Formula & Space group & Method & G$_{Hill}$ [GPa] & Young's modulus E in the Hill approximation [GPa] & Elastic stiffness c11 [GPa] & Elastic stiffness c12 [GPa] & Elastic stiffness c44 [GPa] & ν$_{VRH}$ \\
\hline
TaCu$_{2}$In & Fm$\bar{3}$m & MACE-MPA-0 (machine-learned potential) & 52.14 & 141.3 & 189.0 & 149.1 & 97.03 & 0.355 \\